Calculated properties

* Pd2InAs (palladium indium arsenide) [P2_1/c]: DFT (r2SCAN) V/N 17.9 Å³/atom
* SrPt2As2 (strontium platinum arsenide) [P2_1/c]: DFT (r2SCAN) magnetic moment 0.00 μB/atom
* Sc2Se [Pnma]: DFT (r2SCAN) V/N 20.6 Å³/atom
* Sr3AlN3 [P63/m], (0001) surface: DFT (r2SCAN) ionization energy 3.41 eV